Gallium-site germanium (GeGa) in gallium phosphide GaP (+1 charge state, 1 × 10²⁰ defects per cm³, excluding phonon scattering by free carriers) was studied in r²SCAN + T-matrix and Boltzmann transport (remark: this method missed its lab check on dopants that give free carriers; the defect's scattering is probably a little low), where its mean inverse phonon lifetime at 0.5 THz from defect-induced force-constant changes alone equals 0.00052 ns⁻¹, its mean inverse phonon lifetime at 1 THz from defect-induced force-constant changes alone equals 0.0087 ns⁻¹, its mean inverse phonon lifetime at 1.5 THz from defect-induced force-constant changes alone equals 0.049 ns⁻¹, its mean inverse phonon lifetime at 2 THz from defect-induced force-constant changes alone equals 0.27 ns⁻¹ and its mean inverse phonon lifetime at 3 THz from defect-induced force-constant changes alone equals 6.9 ns⁻¹.
LuPd2Si2 (space group I4/mmm) was studied in PBEsol (remark: not checked against measurements), where its total EPC strength λ equals 0.416, its λtr along the a axis equals 0.469, its transport electron-phonon coupling constant λtr along c equals 0.412 and its ωln (log-averaged phonon frequency) equals 14.5 meV.
Ir_6/O-TiN(111) (full O layer on the next N sites) (most stable of the structures adsorbed flat) was studied in r²SCAN+rVV10 (remark: an idealized termination), where its shortest intracluster Ir–Ir distance equals 2.42 Å, its minimum distance to surface O atoms equals 1.99 Å, its net Bader charge of the cluster equals 1.61 e, its sum of the Hirshfeld spin moments of the cluster atoms equals 2.7 μB and its cluster–support adhesion energy, E_adh (gas-phase cluster fixed in the adsorbed geometry as reference, positive for binding) equals 3.62 eV.
a single Nb adatom on freestanding graphene with a four-atom hole (one C and its three neighbours) passivated by one H per rim atom (6 rim atoms) (where the atom settles on the sheet) was studied in r²SCAN+rVV10 (remark: this method missed its lab check), where its absolute out-of-plane displacement from the sheet mid-plane equals 1.35 Å.
Within r²SCAN+rVV10, the (100) surface of non-polar orthorhombic (Pbcn) Hf0.5Zr0.5O2 (with water at a chemical potential of -1.5 eV from a free molecule's energy at 0 K, lowest termination found) (remark: this method missed its lab check) is found to have a surface energy of 1.60 J/m².
Within rev-vdW-DF2, a self-adatom on Rh(111) precovered with 6.0 N atoms nm⁻² (1.01 nm² surface supercell) (remark: the layer has a lower arrangement that the search missed) is found to have a net atoms-in-molecules (AIM) charge of the adsorbate of 0.56 e, an adsorption-induced work function shift Δφ of -0.67 eV and a top harmonic vibrational frequency of the adsorbed species of 219 cm^-1.
The reaction H2O → OH* + H* (dissociative adsorption) on W(110) clean surface (surface cell area 1.13 nm²) was studied in RPBE//r²SCAN+rVV10 (remark: not checked against measurements), where its adsorption energy before reaction, E(adsorbed) − E(separated) equals -0.32 eV, its reaction energy ΔE, separated reactants → product equals -1.29 eV and its reaction energy relative to the separated reactants, product at the best site found equals -1.35 eV.
Within PBE0-D3(BJ)//ωB97X-D3(BJ), the gas-phase dissociative electron attachment e⁻ + Ge(CH2Ph)Cl3 → GeCl3⁻ + CH2Ph (remark: not checked against measurements) is found to have a 0 K thermochemical limit for the reaction of -1.00 eV.
Within transition-state theory on HSE06-D3(BJ)//r²SCAN+rVV10, the reaction O-H* + Zr(NMe2)4 → O-Zr(NMe2)3* + HNMe2 (Zr(NMe2)4 = tetrakis(dimethylamido)zirconium) at a full inhibitor layer of (dimethylamino)trimethylsilane (bound by SiMe3(NMe2) + H* → SiC3H9* + C2H7N; 3.0 per nm²), less one molecule per cell, on hydroxylated monoclinic ZrO₂ (1̄11) surface with a bridging OH density of 4.5 nm⁻² (supercell area 1.33 nm², p_gas = 10 Pa) (remark: not checked against measurements; a higher saddle may lie on the way; an unconfirmed saddle; with estimated vibrations) is found to have an Arrhenius parameter Ea for the rate constant from the adsorbed state at 250 °C of 0.49 eV, a log10(k/s⁻¹) from the adsorbed state at 250 °C of 8.4, a log kb (base 10, backward reaction, s⁻¹) at 250 °C of 4.5 and a log10 of the fraction of impinging molecules that react at 250 °C of -2.7.
Within r²SCAN+rVV10, an unsupported (110) nanosheet comprising 8 cationic layers of orthorhombic Pca21-HfO₂ (polar axis along c, 3 O per surface replaced by 2 F each, per 36 Å² cell) (remark: the same calculation in HSE06 missed its lab check; it may have no barrier to the lower form; only metastable; the k-mesh can miss a band edge) is found to have a mean bulk-based ionization potential (IP) of the top and bottom surfaces of 9.96 eV.
Within PBEsol, atomic hydrogen adsorbed on the (100) surface of Cu (space group Fm3̄m) (stepped (9 1̄ 1) surface without reconstruction, 11.4 Å terraces, step edges parallel to [011], H atoms 7.6 Å apart along the step, each bound at the step to 2 terrace and 2 step-bottom Cu atoms) is found to have a height relative to the unrelaxed step edge of -1.21 Å, a signed horizontal distance from the ideal, unrelaxed step edge (downhill positive) of 2.65 Å and a nearest H–Cu separation of 1.80 Å.
Within B2GP-PLYP-D3(BJ)//ωB97X-D3(BJ), gaseous Ti(OEt)3⁻ (singlet, anion of: triethoxotitanium) is found to have a S–T gap E_triplet − E_singlet (without ZPVE) of 0.31 eV.
brookite TiO2 with 1 Si for Ti in 8 formula units (stress-free) was studied in LDA (remark: the same calculation in r2SCAN+rVV10 missed its lab check; these methods wrongly put other TiO2 phases below rutile; the brookite cell's phonons weren't tested), where its ΔE_tot w.r.t. the rutile-type phase equals -34.4 meV per formula unit.
Mo/N-terminated β-Mo₂N(001) with adsorbed C₂H₄ was studied in detailed balance with unit sticking on rev-vdW-DF2 (remark: this method missed its lab check on binding energies), where its log10 of the rate constant for desorption in s⁻¹ at 200 °C equals 0.1, its log10 of the rate constant for desorption in s⁻¹ at 300 °C equals 3.0 and its log10 of the rate constant for desorption in s⁻¹ at 400 °C equals 5.0.
the reaction RhF4* → RhF3* + F* on Al/Rh-terminated RhAl(110) was studied in RPBE//rev-vdW-DF2 (remark: further bonds break past the saddle; the top lies below the separated reactants or products), where its Ea from the adsorbed reactant equals 0.22 eV.
gaseous RuF6⁺ (quartet, cation of: ruthenium hexafluoride) was studied in B2GP-PLYP-D3(BJ)//ωB97X-D3(BJ) (remark: the doublet is spin-contaminated, so the true gap may differ much; a ground state's spin is unsure; the ion may have a lower form), where its ΔEel(quartet → doublet) equals 0.00 eV.
Within r²SCAN on r²SCAN+rVV10 geometries, the reaction Si-O + H2O → Si-OH + H-O of one molecule with one Si-O bond in densified amorphous SiO2 (at one 1.61 Å bond picked as typical, with the attacked Si bonded to 4 O, and the leaving O to 2 Si at an angle of 143° to the bond) (remark: barely checked against measurements; the glass is a bond-switching model; probably about 0.2 eV too low, to judge by coupled cluster on molecules) is found to have an E(TS) − E(free molecule) − E(empty glass) of 1.82 eV.
Within transition-state theory on rev-vdW-DF2//r²SCAN+rVV10, the reaction [C4H9O3P]H* + Mo(NtBu)2(NMe2)2 → [C4H9O3P]Mo(NtBu)2(NMe2)* + HNMe2 (Mo(NtBu)2(NMe2)2 = bis(tert-butylimido)bis(dimethylamido)molybdenum) at a full inhibitor layer of butylphosphonic acid (bound by BuPO3H2 + OH* → PC4H10O3* + H2O; 5.4 per nm²), less one molecule per cell, on amorphous Al₂O₃ with 7.2 OH per 100 Å² of surface (supercell area 1.11 nm², p_gas = 10 Pa) (remark: not checked against measurements; an upper limit; one patch of a glass that a learned potential made; the reference layer relaxed to a lower form; the slab has a lower form; with estimated vibrations) is found to have a log10 of the fraction of impinging molecules that react at 250 °C of 0.0.
the gas-phase dissociative ionization e⁻ + CF3Cl → CF3⁺ + Cl + 2 e⁻ was studied in PBE0-D3(BJ)//ωB97X-D3(BJ), where its 0 K thermochemical limit for the reaction equals 12.70 eV.
A C atom (in C5H8InO3; bonded to 3 H and C; one of 2 alike) of the adsorbed product of the step O-In(acac)2* + H2O → O-In(OH)(acac)* + Hacac (earlier: In(acac)3 binds at O-H and loses acac as Hacac) on a-InGaZnO₄ functionalized with OH at 6.9 groups/nm² (0.86 nm⁻² coverage) was studied in r²SCAN+rVV10 (remark: one small patch, and a learned potential made the glass; the surface is metastable, as it has a lower form; the product may have lower forms), where its d_min(C–H) equals 1.09 Å, its largest bond length d(C–H) equals 1.10 Å, its interatomic distance between bonded C atoms equals 1.50 Å and its vertical offset Δz from the highest non-H atom of the pre-adsorption surface equals 2.4 Å.
The etch step (*Ge)2GeF2 + HF(g) + H2O(g) → (*Ge)GeF3 + *GeH + H2O(g) (HF breaking the Ge-Ge back bond, with H2O as the proton's relay; once the site has reacted with 1 HF) on H-terminated Ge(100)-(2×1) (one H per dimer atom) (1.28 nm² supercell) was studied in r²SCAN+rVV10 (remark: this method missed its lab check on barriers; a lower path may exist), where its forward barrier from the adsorbed state equals 1.64 eV, its relative TS energy (separated reactants = 0) equals 0.61 eV and its energy barrier for the back reaction from the adsorbed product complex equals 1.11 eV.
The reaction [C4H7O2]* + Mo(CO)6 → [C4H7O2]Mo(CO)5* + CO at a full inhibitor layer of butanoic acid (bound by nPrCOOH + NH2* → C4H7O2* + NH3; 4.3 per nm²), less one molecule per cell, on amorphous Si3N4 with 4.3 NH2 and 4.3 NH per nm² (1.16 nm² cell, gas at 10 Pa) was studied in transition-state theory on rev-vdW-DF2//r²SCAN+rVV10 (remark: not checked against measurements; its edge-sharing tetrahedra may be unusually reactive; one patch of a glass that a learned potential made; the slab has a lower form; with estimated vibrations), where its log10 of the net rate per site in s⁻¹ at 150 °C, ignoring competing reactions equals -11.6, its log10 of the net rate per site in s⁻¹ at 250 °C, ignoring competing reactions equals -9.5 and its log10 of the net rate per site in s⁻¹ at 350 °C, ignoring competing reactions equals -8.0.
Within scalar-relativistic ωB97M-V, an isolated pair of neutral Be and Mn atoms (lowest electronic state found, head-on collision, by centre-of-mass energy) (remark: not checked against measurements) is found to have a minimum interatomic separation R_min in a collision at 1 eV of 2.041 Å, a minimum interatomic separation R_min in a collision at 3 eV of 1.554 Å, a minimum interatomic separation R_min in a collision at 10 eV of 1.150 Å, a minimum interatomic separation R_min in a collision at 30 eV of 0.895 Å, a minimum interatomic separation R_min in a collision at 100 eV of 0.664 Å and a minimum interatomic separation R_min in a collision at 300 eV of 0.4627 Å.
Ba-substituted perovskite SrTiO₃ (4 Ba on Sr sites per 8 formula units) (one quasi-random cell, (001) film at -1% biaxial strain, space group P42mc) was studied in r²SCAN+rVV10 (remark: not checked against measurements; for one orientation of the dopants), where its maximum displacement d_max of O from its ideal site equals 0.07 Å.